| Compound | Symmetry | Functional | Remark | Formation energy [eV per atom] |
|---|---|---|---|---|
| Ti2WAl3 | Cmmm | LDA | - | -0.3 |
| InPt<sub>6</sub>Ge | I-42m | r²SCAN | - | -0.4 |
| Ga3AlN3Sb | Amm2 | HSE06 | - | -0.1 |
| CdBi3N | Pm-3m | HSE06 | - | 0.6 |
| Cu<sub>3</sub>KO<sub>2</sub> | P2 | N12 | - | -0.6 |
| Al<sub>2</sub>CuIr | Cmme | HSE06 | - | -0.8 |
| CdZn3S3Te | P3m1 | PBEsol | - | -0.6 |
| ordered GeS<sub>1.25</sub>Se<sub>0.75</sub> | Pm | vdW-DF-C09 | doubtful: it includes the strain energy of another functional's geometry | -0.3 |
| Cu<sub>3</sub>SrBa<sub>2</sub>O<sub>6</sub> | C2/m | PBEsol | - | -1.7 |
| Pb<sub>2</sub>Ir<sub>4</sub>Cu<sub>3</sub> | P-3m1 | rVV10 | - | 0.4 |
| SnNaP | R3m | MACE-MPA-0 (machine-learned potential) | - | -0.3 |
| ordered Sn<sub>1.25</sub>Si<sub>0.75</sub>C | P3m1 | PBEsol | - | 0.5 |
| Cs4K2Rb2Se3S | Fmm2 | AM05 | doubtful: it includes the strain energy of another functional's geometry | -1.0 |
| PbRb<sub>2</sub>As<sub>2</sub> | Ibam | r²SCAN | - | -0.4 |
| ZnPtScMg | F-43m | LDA | - | -0.7 |
| InTaMg<sub>2</sub> | P4/mmm | PET-OMat-S (machine-learned potential) | - | 0.2 |
| LaRh2Si2C | I4/mmm | r2SCAN+SOC | - | -0.9 |
| PdTi<sub>3</sub> | Pm-3n | AM05 | doubtful: it includes the strain energy of another functional's geometry | -0.4 |
| Mo6IrPt | Pm-3 | LDA | - | -0.1 |
| BeCdSn2P4 | No. 82 | PET-OMAD-S (machine-learned potential) | - | -0.1 |
| MgLa2SnO6 | R-3 | MACE-MPA-0 (machine-learned potential) | - | -2.9 |
| CdPt<sub>4</sub> | R-3m | PBEsol | - | -0.1 |
| RbKCs<sub>2</sub>SeS | I2<sub>1</sub>2<sub>1</sub>2<sub>1</sub> | r2SCAN+rVV10+SOC | doubtful: it includes the strain energy of another functional's geometry | -1.3 |
| Ca2ZnSSe2 | Cmc21 | PBEsol | - | -1.5 |